Simulation summary

At the r²SCAN + spin-orbit coupling level, Sn2Ru (I4/mcm, tetragonal) (r2SCAN structure) shows an average Fermi velocity of 6.55 ×10⁵ m/s.
According to ωB97M-V//PBE0-D3(BJ), the gas-phase reaction SiBr3I → SiBr2I + Br (remark: not checked against measurements) has a reaction enthalpy at 298 K of 355.1 kJ/mol.
At the optB88-vdW//rev-vdW-DF2 level, TiCp(NH) adsorbed on N/Ti-terminated TiN(100) (remark: the same calculation in rev-vdW-DF2 missed its lab check) shows an energy of formation from Ti(s), CH4(g), NH3(g) and H2(g) of 3.31 eV.
According to ωB97M-V//r²SCAN+rVV10, the ligand transfer O* + CCl4 → O-CCl3* + Cl*, which hands Cl to a top Mo atom (originally bonded to 6 O) on bare alpha-MoO3(010) (1.29 nm² cell) (remark: not checked against measurements; the slab may be too thin) has a binding energy of the reactant on the surface before reaction (negative if bound) of -0.30 eV and an E(product) − E(separated reactants) of 0.48 eV.
At the r2SCAN meta-GGA level, a Ga atom (bonded to 5 O; 3.58 Å from the defect) at interstitial H (charge -1; as H on metal; nearest metals Ga at 1.6 Å, Ga at 1.9 Å, Ga at 2.6 Å, Zn at 2.7 Å and Zn at 3.2 Å) in amorphous Ga-Zn-O with Ga:Zn = 2:1 (remark: not checked against measurements; a learned potential made the glass; usually not the lowest form at this charge; without the cell's charged background, about 0.2 eV higher per unit of positive charge; with the core hole its sign may differ) shows an initial-state chemical shift of the Ga 1s binding energy from its mean in the defect-free film of 0.26 eV and an initial-state ΔBE(Ga 1s) vs. the same atom without the defect of -0.04 eV.
According to r²SCAN + Boltzmann transport with a constant mean free path, PtCaAs (I4_1md, tetragonal) (r2SCAN structure) (remark: this method missed its lab check; so anisotropic that a polycrystal's value can lie far from the mean) has a 295 K Hall concentration (unsigned, from the mean Hall coefficient) of 1.77 ×10²² cm⁻³ and a carrier Hall mobility normalised to a mean free path of 1 nm at 295 K of 1.46 cm² V⁻¹ s⁻¹.
At the HSE06 hybrid DFT level, Na_Hf in monoclinic HfO2 (P2_1/c, monoclinic) (net spin 1 μB at charge 0 and 0 μB at charge -1, in a metastable form at charge 0) (remark: from an extrapolated curve; such barriers missed their lab check, and real ones can be far lower) shows a Marcus-theory energy barrier to electron capture, initial charge 0 of 2.05 eV.
According to r2SCAN meta-GGA, a free-standing 0.78 nm diameter [110] nanowire of Al3Sc (Pm-3m) (16 atoms per repeat, as Al12Sc4, 300 K, current along the wire) (remark: not checked against measurements; magnetic here, unlike the bulk, perhaps spuriously; functionals differ widely on its moments; its moments gain little, and may vanish with more k-points) has a ballistic conductance Gb with EF shifted by -0.2 eV of 3.00 G₀, a ballistic conductance Gb with EF shifted by -0.1 eV of 3.66 G₀, a ballistic conductance Gb with EF shifted by +0.1 eV of 4.80 G₀ and a ballistic conductance Gb with EF shifted by +0.2 eV of 4.75 G₀.